H/Si(001)-(2×1) (fully covered apart from the reacting sites), band of the Si-Si stretch of SiH3 bonded to Si (mixed with the motion of the slab's own bonds; one mode per cell) at the reacting site after the step Si2H6(g) → SiH3* + SiH3* (at the two atoms of one dimer (bare Si and bare Ge)), 2.4 nm² surface cell by DFT-PBEsol (remark: the product may have lower forms) -> wave number (harmonic) 450 1/cm
monoclinic HfO2 [P21/c], P on Hf's site, charge +1, C1 symmetry, local vibrational mode: the 4th highest of 4, mainly a stretch of O-P by DFT-r2SCAN (remark: its lab check passed, but had no case like this; may lie within the host's longitudinal optical band) -> wave number within the harmonic approximation 862 1/cm, ω_harm (¹⁶O→¹⁸O, one O at 1.59 Å from defect P) 834 1/cm
β-Si3N4(0001) with 6.0 NH2/nm² and 6.0 NH/nm², band of the rock of NH2 bonded to Si (the higher in wavenumber of 2 such; 5 modes per cell) at the reacting site after the step N-MoF5* + N2H4 → N-MoF4(NHNH2)* + HF (earlier: MoF6 binds at N-H and loses F as HF; one surface proton had also moved), 1.5 nm² surface cell by DFT-PBEsol (remark: such values missed their lab check in r2SCAN+rVV10; the product may have lower forms; less sure, as it couples to atoms that were held) -> intensity-weighted ⟨ν̃_harm⟩ 851 1/cm
α-alumina [R-3c, rhombohedral], nitrogen interstitial defect (N_i), charge -1, C1 symmetry, local vibrational mode: the 2nd highest of 2 by PBEsol at r²SCAN's lattice (remark: its lab check passed, but had no case like this; may lie within the host's longitudinal optical band) -> wave number within the harmonic approximation 886 1/cm
amorphous SiO2 slab bearing 4.1 OH per square nanometer of surface, gain peak (mostly the antisymmetric C-H stretch of CH3 bonded to N) in the infrared difference spectrum (after less before, reacting groups only, field normal to the surface, 20 cm-1 line width) of the step O-H* + SiMe2(NMe2)2 → O-SiMe(NMe2)2* + CH4, 1.5 nm² surface cell by r²SCAN+rVV10 (remark: such values missed their lab check in r2SCAN+rVV10; one small patch, and a learned potential made the glass; the product may have lower forms) -> wave number (harmonic) 3109 1/cm
IGZO [P2/m, monoclinic], hydrogen interstitial defect neighboring an oxygen-site vacancy (H_i–V_O), Ga and Zn ordered in rows, charge +1, Cs symmetry, local vibrational mode: the 3rd highest of 3 by RPBE at r²SCAN's lattice -> harmonic wavenumber for a supercell of 84 lattice sites with single-k-point sampling 971 1/cm